Q: What does r2SCAN+rVV10 with HSE06 band edges give for a Ti2O3 (0001)/MnPS3 (001) Schottky contact (remark: this method failed a lab check: a barrier's change between two metals on one substrate)?
A: The Φ_Bn is 0.90 eV and the Φ_Bp is 2.09 eV.

Q: What does r2SCAN+rVV10 give for Fm-3m Co2MnGa(100) on C2/m CuAl(001)?
A: The interface separation energy is 4.75 J/m2, the closest atomic contact across the interface is 2.32 Å and the ΔΦ (film relative to the substrate) is 0.37 eV.

Task: estimate the r2SCAN+rVV10 result for a LaZn5 (0001)/La4Ti3O12 (0001) stack (remark: this method failed a lab check: work of separation).
Answer: interface separation energy 1.51 J/m2

Task: estimate the r2SCAN+rVV10 result for a Ta2O5 (111)/LuNbO4 (010) stack.
Answer: interface separation energy 0.99 J/m2, closest atomic contact across the interface 2.09 Å and interface dipole potential step ΔV 0.65 eV